Within r2SCAN+rVV10, C15H14ClN3O5 (space group #2) is found to have a per-atom electron population of the occupied C(2p) states of 2.7, a carbon 2p band centre (filled states only, valence band top at zero) of -5.05 eV, a per-atom electron population of the occupied H(1s) states of 0.6, a hydrogen 1s band centre (filled states only, valence band top at zero) of -6.02 eV, a per-atom electron population of the occupied O(2p) states of 4.5 and an oxygen 2p band centre (filled states only, valence band top at zero) of -3.93 eV.

Within r2SCAN, Ni6SnTe2 (space group I4mm) is found to have a per-atom electron population of the occupied Te(5s) states of 1.8, an E_F-referenced center of mass of the occupied Te 5s partial DOS of -12.60 eV, a per-atom electron population of the occupied Te(5p) states of 4.3 and an E_F-referenced center of mass of the occupied Te 5p partial DOS of -4.64 eV.

BaSr2In2Sb4 (space group C2/m) was studied in r2SCAN+rVV10, where its per-atom electron population of the occupied Ba(5p) states equals 6.0, its E_F-referenced center of mass of the occupied Ba 5p partial DOS equals -13.79 eV, its per-atom electron population of the occupied In(5s) states equals 1.3, its E_F-referenced center of mass of the occupied In 5s partial DOS equals -5.84 eV, its per-atom electron population of the occupied In(5p) states equals 1.9 and its per-atom electron population of the occupied Sb(5s) states equals 1.7.

Within r2SCAN, Y2Ga3Ge (space group Pmm2) is found to have a per-atom electron population of the occupied Ge(4s) states of 1.2, an E_F-referenced center of mass of the occupied Ge 4s partial DOS of -9.74 eV, a per-atom electron population of the occupied Ge(4p) states of 3.0 and an E_F-referenced center of mass of the occupied Ge 4p partial DOS of -3.65 eV.

KBaB5O9 (space group P21/c) was studied in r2SCAN, where its per-atom electron population of the occupied K(3p) states equals 6.0, its potassium 3p band centre (filled states only, valence band top at zero) equals -11.17 eV, its per-atom electron population of the occupied Ba(5p) states equals 5.9, its barium 5p band centre (filled states only, valence band top at zero) equals -10.13 eV, its per-atom electron population of the occupied B(2p) states equals 1.1 and its boron 2p band centre (filled states only, valence band top at zero) equals -5.14 eV.

HfZrTiNi3PdAs4 (space group #6) was studied in r2SCAN, where its per-atom electron population of the occupied Ni(3d) states equals 8.9, its E_F-referenced center of mass of the occupied Ni 3d partial DOS equals -2.29 eV, its per-atom electron population of the occupied Pd(4d) states equals 9.1, its E_F-referenced center of mass of the occupied Pd 4d partial DOS equals -4.14 eV, its per-atom electron population of the occupied As(4s) states equals 1.6 and its E_F-referenced center of mass of the occupied As 4s partial DOS equals -12.22 eV.

Within r2SCAN, Ba2Gd2O5 (space group #99) is found to have a per-atom electron population of the occupied Ba(5p) states of 5.9, a barium 5p band centre (filled states only, valence band top at zero) of -11.42 eV, a per-atom electron population of the occupied Gd(5d) states of 1.4, a gadolinium 5d band centre (filled states only, valence band top at zero) of -2.16 eV, a per-atom electron population of the occupied Gd(4f) states of 7.1 and a gadolinium 4f band centre (filled states only, valence band top at zero) of -2.18 eV.

cupric selenite (space group #12) was studied in r2SCAN+U+rVV10, where its per-atom electron population of the occupied Cu(3d) states equals 9.2, its copper 3d band centre (filled states only, valence band top at zero) equals -3.78 eV, its per-atom electron population of the occupied Se(4p) states equals 2.1, its selenium 4p band centre (filled states only, valence band top at zero) equals -5.20 eV, its per-atom electron population of the occupied O(2p) states equals 5.0 and its oxygen 2p band centre (filled states only, valence band top at zero) equals -3.40 eV.

Cs3LiIrO4 (space group C2/c) was studied in r2SCAN, where its per-atom electron population of the occupied Cs(5p) states equals 5.9, its cesium 5p band centre (filled states only, valence band top at zero) equals -8.83 eV, its per-atom electron population of the occupied Ir(5d) states equals 6.7, its iridium 5d band centre (filled states only, valence band top at zero) equals -3.65 eV, its per-atom electron population of the occupied O(2p) states equals 5.1 and its oxygen 2p band centre (filled states only, valence band top at zero) equals -2.88 eV.

monoclinic monobasic potassium phosphate (space group #4) was studied in r2SCAN, where its per-atom electron population of the occupied O(2p) states equals 5.1 and its oxygen 2p band centre (filled states only, valence band top at zero) equals -2.62 eV.

FeTi3S6 (space group #148) was studied in r2SCAN, where its per-atom electron population of the occupied Fe(3d) states equals 6.3, its E_F-referenced center of mass of the occupied Fe 3d partial DOS equals -3.94 eV, its per-atom electron population of the occupied Ti(3d) states equals 2.7, its E_F-referenced center of mass of the occupied Ti 3d partial DOS equals -3.40 eV, its per-atom electron population of the occupied S(3p) states equals 4.7 and its E_F-referenced center of mass of the occupied S 3p partial DOS equals -4.07 eV.

Within r2SCAN, Y2Au4ZnGa3 (space group #115) is found to have a per-atom electron population of the occupied Y(4d) states of 2.0, an E_F-referenced center of mass of the occupied Y 4d partial DOS of -2.35 eV, a per-atom electron population of the occupied Au(5d) states of 9.6, an E_F-referenced center of mass of the occupied Au 5d partial DOS of -5.27 eV, a per-atom electron population of the occupied Zn(3d) states of 10 and an E_F-referenced center of mass of the occupied Zn 3d partial DOS of -7.47 eV.

Ni5Zn4 (space group #139) was studied in r2SCAN, where its per-atom electron population of the occupied Ni(3d) states equals 9.0, its E_F-referenced center of mass of the occupied Ni 3d partial DOS equals -1.65 eV, its per-atom electron population of the occupied Zn(3d) states equals 10 and its E_F-referenced center of mass of the occupied Zn 3d partial DOS equals -7.46 eV.

Within r2SCAN, La6RuGa3 (space group #14) is found to have a per-atom electron population of the occupied Ga(4s) states of 1.2, an E_F-referenced center of mass of the occupied Ga 4s partial DOS of -5.65 eV, a per-atom electron population of the occupied Ga(4p) states of 2.1 and an E_F-referenced center of mass of the occupied Ga 4p partial DOS of -1.14 eV.

Within r2SCAN, Sc5Bi3 (space group Pnma) is found to have a per-atom electron population of the occupied Sc(3d) states of 1.9, an E_F-referenced center of mass of the occupied Sc 3d partial DOS of -1.60 eV, a per-atom electron population of the occupied Bi(6s) states of 1.6, an E_F-referenced center of mass of the occupied Bi 6s partial DOS of -11.65 eV, a per-atom electron population of the occupied Bi(6p) states of 4.0 and an E_F-referenced center of mass of the occupied Bi 6p partial DOS of -3.26 eV.

LaRh4B4 (space group P42/n) was studied in r2SCAN, where its per-atom electron population of the occupied B(2p) states equals 2.4 and its E_F-referenced center of mass of the occupied B 2p partial DOS equals -4.52 eV.

NaTl2AsO4 (space group P21/m) was studied in r2SCAN, where its per-atom electron population of the occupied Tl(6s) states equals 1.8, its thallium 6s band centre (filled states only, valence band top at zero) equals -3.16 eV, its per-atom electron population of the occupied Tl(6p) states equals 0.7, its thallium 6p band centre (filled states only, valence band top at zero) equals -2.70 eV, its per-atom electron population of the occupied As(4s) states equals 0.5 and its arsenic 4s band centre (filled states only, valence band top at zero) equals -8.18 eV.

TiVPt2 (space group #123) was studied in r2SCAN, where its per-atom electron population of the occupied Ti(3d) states equals 2.9, its E_F-referenced center of mass of the occupied Ti 3d partial DOS equals -2.22 eV, its per-atom electron population of the occupied V(3d) states equals 3.9, its E_F-referenced center of mass of the occupied V 3d partial DOS equals -1.92 eV, its per-atom electron population of the occupied Pt(5d) states equals 8.9 and its E_F-referenced center of mass of the occupied Pt 5d partial DOS equals -4.28 eV.

Within r2SCAN, NbNiRuZn (space group #119) is found to have a per-atom electron population of the occupied Zn(3d) states of 9.9 and an E_F-referenced center of mass of the occupied Zn 3d partial DOS of -7.33 eV.

MnCrI4 (space group #12) was studied in r2SCAN+U+rVV10, where its per-atom electron population of the occupied Mn(3d) states equals 5.2, its manganese 3d band centre (filled states only, valence band top at zero) equals -4.94 eV, its per-atom electron population of the occupied Cr(3d) states equals 4.7, its chromium 3d band centre (filled states only, valence band top at zero) equals -2.38 eV, its per-atom electron population of the occupied I(5p) states equals 5.4 and its iodine 5p band centre (filled states only, valence band top at zero) equals -3.13 eV.

YNiF5 (space group #15) was studied in r2SCAN+U, where its per-atom electron population of the occupied Y(4d) states equals 0.9, its yttrium 4d band centre (filled states only, valence band top at zero) equals -3.40 eV, its per-atom electron population of the occupied Ni(3d) states equals 8.1, its nickel 3d band centre (filled states only, valence band top at zero) equals -1.42 eV, its per-atom electron population of the occupied F(2p) states equals 5.6 and its fluorine 2p band centre (filled states only, valence band top at zero) equals -2.84 eV.

Mg2Ir2Ge (space group #71) was studied in r2SCAN, where its per-atom electron population of the occupied Ir(5d) states equals 8.4, its E_F-referenced center of mass of the occupied Ir 5d partial DOS equals -2.88 eV, its per-atom electron population of the occupied Ge(4s) states equals 1.5, its E_F-referenced center of mass of the occupied Ge 4s partial DOS equals -9.64 eV, its per-atom electron population of the occupied Ge(4p) states equals 3.0 and its E_F-referenced center of mass of the occupied Ge 4p partial DOS equals -4.61 eV.

Within r2SCAN+U, MgV2(PO4)2(OH)2 (space group #2) is found to have a per-atom electron population of the occupied O(2p) states of 5.1 and an oxygen 2p band centre (filled states only, valence band top at zero) of -4.51 eV.

Within r2SCAN+U, Ba2La2Cu2Fe2O11 (space group #99) is found to have a per-atom electron population of the occupied Cu(3d) states of 9.1, an E_F-referenced center of mass of the occupied Cu 3d partial DOS of -3.97 eV, a per-atom electron population of the occupied Fe(3d) states of 5.7, an E_F-referenced center of mass of the occupied Fe 3d partial DOS of -5.69 eV, a per-atom electron population of the occupied O(2p) states of 5.1 and an E_F-referenced center of mass of the occupied O 2p partial DOS of -2.72 eV.

MnScInSe3 (space group #63) was studied in r2SCAN+rVV10, where its per-atom electron population of the occupied Se(4p) states equals 4.7 and its selenium 4p band centre (filled states only, valence band top at zero) equals -2.85 eV.

Within r2SCAN+rVV10, Tl4S3 (space group #14) is found to have a per-atom electron population of the occupied Tl(6s) states of 1.6, a thallium 6s band centre (filled states only, valence band top at zero) of -4.77 eV, a per-atom electron population of the occupied Tl(6p) states of 1.1, a per-atom electron population of the occupied S(3p) states of 4.6 and a sulfur 3p band centre (filled states only, valence band top at zero) of -2.19 eV.

NiRhPdPt (space group #119) was studied in r2SCAN, where its per-atom electron population of the occupied Pt(5d) states equals 8.9 and its E_F-referenced center of mass of the occupied Pt 5d partial DOS equals -3.54 eV.

Within r2SCAN+rVV10, C18H28N4O2S2Si (space group #2) is found to have a per-atom electron population of the occupied C(2p) states of 2.8, a carbon 2p band centre (filled states only, valence band top at zero) of -4.75 eV, a per-atom electron population of the occupied O(2p) states of 4.7, an oxygen 2p band centre (filled states only, valence band top at zero) of -4.62 eV, a per-atom electron population of the occupied S(3p) states of 4.3 and a sulfur 3p band centre (filled states only, valence band top at zero) of -1.85 eV.

LiCr3Cl8 (space group #166) was studied in r2SCAN+U+rVV10, where its per-atom electron population of the occupied Cr(3d) states equals 4.5, its E_F-referenced center of mass of the occupied Cr 3d partial DOS equals -3.13 eV, its per-atom electron population of the occupied Cl(3p) states equals 5.5 and its E_F-referenced center of mass of the occupied Cl 3p partial DOS equals -4.38 eV.

Within r2SCAN, Ba4Sb2O9 (space group P63/mmc) is found to have a per-atom electron population of the occupied O(2p) states of 5.2 and an oxygen 2p band centre (filled states only, valence band top at zero) of -1.56 eV.

LaRhSe (space group #156) was studied in r2SCAN, where its per-atom electron population of the occupied Se(4p) states equals 4.3 and its E_F-referenced center of mass of the occupied Se 4p partial DOS equals -4.79 eV.

ruthenium diboride (space group #59) was studied in r2SCAN, where its per-atom electron population of the occupied Ru(4d) states equals 7.0, its E_F-referenced center of mass of the occupied Ru 4d partial DOS equals -4.28 eV, its per-atom electron population of the occupied B(2p) states equals 2.3 and its E_F-referenced center of mass of the occupied B 2p partial DOS equals -5.69 eV.